Simulation summary

* OH-terminated m-ZrO2(-111) (4.5 bridging OH nm⁻²), surface Zr atom (bonded to 6 O, and to Cl of the adsorbate; 1.5 Å below the adsorbate-free surface's top heavy atom) beside reacted SiH2Cl2 (split into SiH2 (on O) and 2 × Cl (on Zr)), areal coverage of 0.75 per square nanometer: r²SCAN+rVV10 (remark: other products may be lower) shortest Zr-O bond distance 2.00 Å, maximum Zr–O bond length 2.57 Å, bond length between surface Zr and adsorbate Cl 2.52 Å